Calculated properties

crystal  system  theory  remark  result
O solute at the hcp Ru Σ7 (0001) twist grain boundary  one solute per 1.33 nm² of boundary area  DFT (PBEsol)  the same calculation in r2SCAN missed its lab check  segregation energy from an interstitial site in bulk Ru (negative if bound) (most stable site) -1.31 eV
oxygen at the coincidence interface joining Ru(0001) to β-Si3N4(0001)  most stable interstitial configuration, interfacial area of 1.58 nm² per solute, 25:3 surface-cell matching, rotated 30°, strains of 2.6% and 2.6% applied to Si3N4  r2SCAN meta-GGA  not checked against measurements; an idealized interface, with no sites tried inside the Si3N4  segregation energy from an interstitial site in bulk Ru (negative if bound) -3.43 eV
B at the coincidence interface of Ru(0001) with N-terminated WC-type TaN(0001)  one solute atom per 1.01 nm², matched at 16:13 surface cells, rotated by 13.9°, TaN strained by 2.2% and 2.2%  RPBE  not checked against measurements; an idealized interface, with no sites tried inside the TaN  segregation energy from an interstitial site in bulk Ru (negative if bound) (most stable site) -0.62 eV
O at the coincidence interface of Ru(0001) with TiN(001)  one solute atom per 1.01 nm², matched at 16:11 surface cells, rotated by 4.3°, TiN strained by 3.1% and -0.2%  r2SCAN meta-GGA  not checked against measurements; an idealized interface, with no sites tried inside the TiN  segregation energy from an interstitial site in bulk Ru (negative if bound) (most stable site) -2.33 eV